| Formula | Space group | System | Functional | Softest optical mode frequency at q = 0 (negative if unstable) [cm-1] |
|---|---|---|---|---|
| orthorhombic ordered CsSnCl2.5I0.5 | Amm2, no. 38 | +1% biaxial strain in the (001) plane | PBEsol | -41.73 |